Computed values

monoclinic C14H9ClN4O2 (P2_1) was studied in r2SCAN+rVV10, where its ⟨V_Bader⟩(C) equals 10.5 Å^3, its ⟨V_Bader⟩(H) equals 6.3 Å^3, its ⟨V_Bader⟩(O) equals 16.1 Å^3, its ⟨V_Bader⟩(N) equals 10.9 Å^3 and its ⟨V_Bader⟩(Cl) equals 31.0 Å^3.
Cu2Au7Ga2 (C2/m) was studied in r2SCAN meta-GGA, where its ⟨V_Bader⟩(Cu) equals 11.8 Å^3, its ⟨V_Bader⟩(Au) equals 19.2 Å^3 and its ⟨V_Bader⟩(Ga) equals 13.1 Å^3.